Compound; Symmetry; Method; Remark; Energy of mixing ΔE_mix (reference states: RbAlGeO4 and KAlGeO4, both in space group P63) [meV atom⁻¹]
trigonal Al2 Ge2 K1 O8 Rb1; P3; PBE+D3; doubtful: it includes the strain energy of another functional's geometry; 1.384